Compound & Case & Functional & Remark & Result \\
\hline
cyclo[C(C(C)(CH2))CCHC(CH2)CHCH] adsorbed on Ru(10-15) & - & r2SCAN+rVV10//rev-vdW-DF2 & the same calculation in rev-vdW-DF2 missed its lab check & formation energy relative to CH4(g) and H2(g) 8.68 eV \\
SiHOC(CH3)(CHC(CH3)(O)) adsorbed on Mo(321) & - & RPBE//rev-vdW-DF2 & the same calculation in rev-vdW-DF2 missed its lab check & formation energy relative to CH4(g), H2O(g), SiH4(g) and H2(g) 3.36 eV \\
O_i in low-density a-InGaZnO4 (ρ = 4.75 g/cm³) & at a site where it rests at charge 0 as a peroxide ion, with O bonded to Ga at 1.90 Å, Ga at 1.95 Å, and O bonded to Zn at 2.07 Å, In at 2.33 Å, Fermi level at the conduction band minimum, against ½O2 & HSE06 (relaxed in HSE06) & a learned potential made the glass; not checked against measurements, and a related check on crystals missed; one site in one model & formation energy of the defect in the 0 charge state 1.01 eV; formation energy of the defect in the -1 charge state 0.08 eV; formation energy of the defect in the -2 charge state -1.18 eV \\
cyclo[CCH2CH2CHCHCH2CH2CH] adsorbed on Ir(211) & - & optB88-vdW//rev-vdW-DF2 & the same calculation in rev-vdW-DF2 missed its lab check & formation energy relative to CH4(g) and H2(g) 5.41 eV \\